Simulation summary

Calculations on the reaction C3H8(g) → CH(CH3)2* + H* (dissociative adsorption; CH(CH3)2 goes to the In atom and H to the N atom) at two bonded surface atoms (bare In and bare N) on clean InN(11-20) surface (1.40 nm² surface cell) with RPBE//r2SCAN+rVV10 (remark: r2SCAN+rVV10 missed its lab check on barriers; the saddle covers only part of the step) yield an Ea from the adsorbed state of 1.47 eV and a TS energy vs. separated reactants of 1.71 eV. Calculations on a carbon–copper defect pair (C_O–Cu_i) in alpha-Al2O3 (#167) (charge 0, spin 1/2, about C1 symmetry, nucleus: Cu with 1 C at 1.91 Å, 5 O at 2.04 to 2.10 Å and 2 Al at 2.21 to 2.23 Å, part of the defect and with the most spin) with hybrid DFT (HSE06) (remark: transition-metal guests' couplings missed their lab check; the orbital term is left out, and may be large) yield a dipolar ⁶³Cu hyperfine coupling A_dip (A∥ = A_iso + 2A_dip) of 186 MHz. Calculations on an O atom (bonded to 4 In; 3.27 Å from the defect) at an O vacancy (charge +2; the missing O was bonded to 1 In, 1 Ga and 1 Zn; nearest metals In at 2.2 Å, Ga at 2.5 Å, Zn at 2.7 Å, Zn at 2.7 Å and In at 3.5 Å) in amorphous multicomponent oxide with In, Ga and Zn cations in a mole ratio of 3:2:1 with DFT (r2SCAN) (remark: such values missed their lab check; a learned potential made the glass) yield a ¹⁷O NMR quadrupolar coupling parameter C_Q of 1.71 MHz and a ηQ of 0.72. With harmonic transition-state theory on optB88-vdW//rev-vdW-DF2, we obtain for Rh(acac)3* -> Rh(acac)2* + acac* on Rh(211), NH precoverage 5.6 per nm² (1.78 nm² cell, acac: acetylacetonate) (remark: the same calculation in rev-vdW-DF2 missed its lab check on clean surfaces' barriers; DFT didn't follow the whole path; may be too fast, as any rise to the separated fragments isn't counted) a log10 kf(200 °C) in s⁻¹ of -1.7, a log10 kf(300 °C) in s⁻¹ of 0.6 and a log10 kf(400 °C) in s⁻¹ of 2.3. Calculations on the reactant complex of the gas-phase oxidative addition NbCp(CO)3 + CH3OH → NbH(CH3O)Cp(CO)3 (singlet) with PW6B95-D3(BJ)//ωB97X-D3(BJ) (remark: not checked against measurements) yield a ΔH_298 with respect to the isolated reactants of -92.6 kJ mol⁻¹. With G0W0@ωB97X-D3(BJ)//ωB97X-D3(BJ), we obtain for gaseous GeF4(NH3) (name: amminetetrafluorogermanium) a binding energy of occupied level 7, counted from the highest, with levels of like energy grouped of 19.4 eV. Calculations on a shorted capacitor of wurtzite Al0.67Sc0.33N (0001) between a platinum (111) bottom electrode and a gold (111) top electrode (8 cation planes thick, ordered alloy with zigzag chains of the rarer cation, fcc Pt and fcc Au strained to fit the film, abrupt single-domain model, polarized toward the top interface) with RPBE on r2SCAN+rVV10 geometries (remark: the same calculation in HSE06 missed its lab check) yield a conduction-band offset from the electrode Fermi level (P away from the interface) of 1.56 eV, an EC − EF at the interface that the polarisation points towards of 1.26 eV, a φBp at the interface where P points from the electrode into the film of 1.28 eV and a Schottky barrier for holes ΦBp (P toward the contact) of 1.57 eV. Calculations on the surface reaction Mo(NH)F4(ads) + H(ads) → Mo(NH)F3(ads) + HF(ads) on Mo/N-terminated β-Mo2N(001) with r2SCAN+rVV10//rev-vdW-DF2 (remark: this method puts whole depositions too far uphill) yield a reaction energy with each species adsorbed separately of 1.11 eV. Calculations on the band of the symmetric C-H stretch of CH2 bonded to C and N (one mode per cell) at the reacting site after the step O-H* + (O)2Hf(NEtMe)2* → (O)3Hf(NEtMe)* + HNEtMe (earlier: Hf(NEtMe)4 binds at O-H and loses NEtMe as HNEtMe, then the grafted group loses NEtMe as HNEtMe to another O-H) on amorphous SiO2 with 4.1 OH/nm² (cell area 1.5 nm²) with DFT (PBEsol) (remark: one small patch, and a learned potential made the glass; the product may have lower forms) yield a mean length of the bonds involved in the stretch of 1.111 Å. With hybrid DFT (HSE06), we obtain for a lutetium–niobium defect pair (Lu_Hf–Nb_Hf) in monoclinic HfO2 (charge -1, spin 1/2, about C1 symmetry, nucleus: Hf with 7 O at 2.04 to 2.24 Å, 3.41 Å from the atom with the most spin) (remark: hardly checked against measurements for such a metal; the isotropic part lacks core polarization) a principal component of A(¹⁷⁷Hf) with the smallest absolute value of 17.4 MHz, a ¹⁷⁷Hf principal hyperfine coupling constant (middle by magnitude) of 18.1 MHz and a largest-magnitude principal value of the ¹⁷⁷Hf hyperfine tensor of 19.0 MHz. With rev-vdW-DF2, we obtain for Ir(100): cyclo[C(CH2CH3)(O)CHCHCHCH]* → cyclo[C(CH2CH3)(O)CHCCHCH]* + H* (remark: this method missed its lab check) an Ea from the adsorbed reactant of 0.88 eV. Calculations on interstitial C in diamond-cubic Ge (Fd-3m) (at the measured lattice, charge +1, spin 1/2, about C2v symmetry, nucleus: Ge with 4 Ge at 2.43 to 2.45 Å, 3.44 Å from the atom with the most spin, mean of 4 alike) with r2SCAN on HSE06 geometries (remark: the isotropic part lacks core polarization) yield an a_iso(⁷³Ge) of -12.6 MHz and a b(⁷³Ge) (hyperfine tensor with A∥ = a + 2b) of -1.68 MHz. Calculations on the aqueous SiF3-NHCH3 + HF + H3O⁺ reaction (Si–N cleavage, SiCN cluster model) (3 additional explicit water molecules, 1 M preassociated etchant, associative pathway) with DLPNO-CCSD(T)/CBS//B3LYP-D4 plus ωB97M-V/SMD solvation (remark: this method missed its lab check; no saddle was found, so a constrained structure stands in for it; in ωB97M-V/SMD it lies below a neighboring minimum, so is no barrier from that side) yield a Gibbs free energy change at 25 °C from the separated reactants to transition state 1 (Si-O bond-forming step) of 27.3 kJ mol⁻¹. With HSE06-D3(BJ)//r2SCAN+rVV10, we obtain for the etch step *TiF2 + HF(g) → *TiF2-F + H (on 1 F) (HF splitting its H-F bond; once the site has reacted with 2 HF) on bare anatase TiO2(001) (1.28 nm² cell) (remark: not checked against measurements; a barrierless path may exist; a higher saddle may lie on the way; a lower path may exist; the saddle may be that of another motion; the surface is metastable, as it has a lower form) an Ea from the adsorbed state of 1.33 eV and an ETS relative to the separated reactants of 0.61 eV. Calculations on Pr-substituted polar orthorhombic ZrO2 with Pr on 6.25% of cation sites and 1.56% of the O sites vacant to compensate it (unstressed, one Zr30Pr2O63 SQS, uniform polarization inversion, SA-type oxygen displacement across the cation planes, Pbcm structure on the path) with DFT (PBEsol) (remark: not checked against measurements) yield an activation barrier for ferroelectric switching of 126.8 meV per formula unit, an energy of the switched state relative to the initial state, with the dopant sites unchanged of 4.1 meV per formula unit and a spontaneous polarisation along c, taken as half the switched charge of 65.8 μC cm⁻². Calculations on a titanium–zirconium defect pair (Ti_Al–Zr_Al) in wurtzite AlN (#186) (charge +1, spin 1/2, about Cs symmetry, nucleus: Al with 4 N at 1.88 to 1.93 Å, 3.0 Å from the atom with the most spin) with hybrid DFT (HSE06) yield a ²⁷Al nuclear quadrupole coupling constant (NQCC) of 4.43 MHz, a quadrupolar asymmetry parameter ηQ of 0.63, a ∫(ρ↑ − ρ↓) dV over the atom's Voronoi cell of 0.008 electrons, a s-orbital spin population in the atom's PAW sphere of 0.002 electrons, a p-projected spin magnetization within the atom's PAW sphere of 0.001 electrons and a d-orbital spin population in the atom's PAW sphere of 0.002 electrons. Calculations on the reaction Si-O + HCl → Si-Cl + H-O of one molecule with one Si-O bond in a-SiOₓ (x = 1.75, Si40O70 model) (at one 1.64 Å bond picked for a low product, with the attacked Si bonded to 3 O and 1 Si, and the leaving O to 2 Si at an angle of 139° to the bond) with r2SCAN+rVV10 (remark: this method missed its lab check on reaction energies; the glass is a bond-switching model) yield a ΔEr with respect to the isolated gas molecule and the empty glass host (exothermic if < 0) of -0.36 eV. With ωB97X-D3(BJ), we obtain for the gas-phase protolysis Ir(CH2CHCHCH2)Cp + CH3OH → Ir(CH2CHCHCH2)(CH3O) + CpH a ΔS‡(298 K, 1 bar) relative to separated reactants on the singlet surface of -158.2 J/(mol K) and a ΔZPVE from the separated reactants to the singlet TS of -10.7 kJ mol⁻¹. Calculations on a free-standing 0.42 nm diameter [110] nanowire of cubic TaC (#225) (4 atoms per unit cell, composition Ta2C2) with RPBE on rescaled r2SCAN geometries (remark: this method missed its lab check on elements' work functions) yield a work function of 4.09 eV. With DFT (r2SCAN), we obtain for an In atom (bonded to 6 O; 3.83 Å from the defect) at interstitial H (charge -1; as H on metal; nearest metals Zn at 1.6 Å, Zn at 1.6 Å, In at 2.9 Å, In at 2.9 Å and In at 3.2 Å) in a-In-Zn-O (cation ratio In:Zn = 1:1) (remark: not checked against measurements; a learned potential made the glass; usually not the lowest form at this charge; includes a lasting rearrangement of the glass; without the cell's charged background, about 0.2 eV higher per unit of positive charge; with the core hole its sign may differ) an initial-state In 1s binding energy relative to the average for indium in the defect-free film of 0.17 eV and an In 1s binding energy shift in the initial-state approximation, relative to the same atom without the defect of 0.04 eV. Calculations on an ordered monolayer of the amine C18H39N (R-NH2 → RNH2*, R = octadecyl) on bare Ag(111) (5.56 molecules per nm², 2 per cell) with BEEF-vdW on rev-vdW-DF2 geometries (remark: not checked against measurements) yield a work function of the surface without the monolayer of 4.65 eV. Calculations on the dissociative electron attachment channel of gaseous Ru(allyl)(CO)2 that forms the Ru(CO)2⁻ anion and releases the allyl radical with CCSD(T)//ωB97X-D3(BJ) (remark: not checked against measurements) yield a thermochemical reaction threshold ΔE(0 K) of 1.80 eV. Calculations on a surface Co atom (bonded to 7 Si, and to Ni of the adsorbate; 0.5 Å below the adsorbate-free surface's top heavy atom) beside intact adsorbed NiCp2 on bare CoSi2(111) slab whose topmost trilayer is Si–Co–Si (0.91 nm⁻² coverage) with PBEsol ΔSCF on r2SCAN+rVV10 geometries (remark: its lab check passed, but had no case like this; partly dissociated, with a bond stretched by over 18%; its calibration, in a metal, may not carry over) yield a Co 2p3/2 core-level binding energy relative to EF (calibrated against one experimental peak) of 778.33 eV. Calculations on a lithium–manganese defect pair (Li_Ga–Mn_Ga) in wurtzite GaN (#186) (most stable geometry for each charge state) with DFT (r2SCAN) (remark: not checked against measurements) yield a charge-state transition level (0/1−) referenced to the VBM of 1.23 eV, a dε(0/-1)/dP, referenced to the VBM of 8 meV/GPa and a shift per unit pressure of the (0/-1) trap depth measured from the conduction band edge, EC − ET of 28 meV/GPa. Calculations on an O atom (neighbours In at 2.15 Å (which has 5 O), In at 2.17 Å (6 O), In at 2.18 Å (5 O), Zn at 2.24 Å (5 O)) in amorphous In-Zn oxide (In:Zn = 5:1) (defect-free, quenched sample 1, 1 eV broadening, energy scale calibrated to ZnO's measured peak) with LAK with a full core hole on r2SCAN geometries (remark: not checked against measurements; a learned potential made the glass) yield a X-ray absorption cross-section σ at O K-edge peak 1 of 3 of 0.94 Mb, an O K-edge absorption cross section at the 2nd of 3 peaks of 0.80 Mb and an oxygen K-edge X-ray absorption cross section at peak 3 of 3 of 0.57 Mb. With DD-PBE0 on HSE06 geometries, we obtain for a bismuth-for-gallium substitution in beta-Ga2O3 (#12) (charge +1, spin 1/2, on the Ga site with 6 O at a mean 2.00 Å, about Cs symmetry, nucleus: O with 3 Ga at 1.89 to 2.13 Å and 1 Bi at 2.20 Å, 2.2 Å from the atom with the most spin) a ¹⁷O Fermi contact term of -46.4 MHz, a ¹⁷O anisotropic hfi parameter (A∥ − a)/2 of -17.7 MHz and a ∫(ρ↑ − ρ↓) dV over the atom's Voronoi cell of 0.101 electrons. With PBEsol ΔSCF on r2SCAN+rVV10 geometries, we obtain for an F atom (in C5H3F6O2; bonded to C; one of 6 alike) of reacted hexafluoroacetylacetone (enol) (turned into C5H3F6O2 (with H from the slab, on Si)) on H–Si(110) (one Si–H bond per top-layer atom) (0.80 nm⁻² coverage) (remark: its lab check passed, but had no case like this; other products may be lower) an EB(F 1s) (adsorbate-free surface E_vac = 0, calibrated to one experimental line) of 692.96 eV. Calculations on an O vacancy near the interface of amorphous Al2O3 on ZnO(11-20) (5.3 Å into the amorphous Al2O3 from interface 1, at a site bonded to 3 Al, Fermi level at the VBM of ZnO, against O2 molecules) with DFT (r2SCAN) (remark: one site in one model; not checked against measurements) yield a formation energy (q = 0) of 6.45 eV. Calculations on an ordered monolayer of the phosphonic acid C10H6F17O3P (R-PO(OH)2 → RPO3H* + ½ H2, R = 1H,1H,2H,2H-perfluorodecyl) on bare Pt(111) surface (2.5 molecules per square nanometre, with 1 in the computational cell) with rev-vdW-DF2 (remark: not checked against measurements) yield a per-molecule reaction energy ΔEr (from the uncoated surface and gaseous reactant, ΔEr < 0 favorable) of -1.38 eV, a reaction energy per unit area relative to the uncoated surface and gas-phase molecules (negative = favorable) of -3.4 eV/nm² and a work function of the surface without the monolayer of 5.97 eV. Calculations on an O atom (bonded to 3 Ga and 1 Zn; 3.45 Å from the defect) at interstitial H (charge +1; as a hydroxyl; nearest metals Ga at 2.4 Å, Zn at 2.5 Å, Zn at 2.5 Å, Ga at 2.6 Å and Ga at 2.8 Å) in amorphous Ga-Zn oxide (Ga:Zn = 5:1) with DFT (r2SCAN) (remark: not checked against measurements; a learned potential made the glass; without the cell's charged background, about 0.2 eV higher per unit of positive charge; with the core hole its sign may differ) yield an initial-state O 1s binding energy relative to the average for oxygen in the defect-free film of 0.07 eV and an O 1s binding energy shift in the initial-state approximation, relative to the same atom without the defect of 0.10 eV. Calculations on monolayer GaInS3 in the α-In2Se3 structure with atomic sequence S–Ga–S–In–S from bottom to top (AbCaB (6-fold/6-fold, centred middle anion) vs. polar phase with 4-fold metal at bottom, cell fixed at the polar one) with HSE06 on r2SCAN+rVV10 geometries (remark: not checked against measurements) yield a total energy minus that of the polar structure of 596.88 meV per 5-atom cell. Calculations on a Ga atom (bonded to 5 O; to 4 O without the defect; 3.55 Å from the defect) at interstitial H (charge -1; as a hydroxyl; nearest metals Ga at 2.4 Å, Ga at 2.5 Å, Ga at 2.6 Å, Ga at 3.0 Å and In at 3.1 Å) in amorphous multicomponent oxide with In, Ga and Zn cations in a mole ratio of 1:4:1 with LAK on r2SCAN geometries (remark: such values missed their lab check; a learned potential made the glass; metals trap two of the electrons, and in HSE06 such forms are almost never as stable as charge +1) yield a ⁷¹Ga NMR quadrupolar coupling parameter C_Q of 15.0 MHz.